DFT results

| Formula | Space group | Case | Theory | First-step gravimetric O2 capacity [%] |
|---|---|---|---|---|
| Co3Si5P | P-3m1 | species: O2, start: crystal | r2SCAN | 21.4 |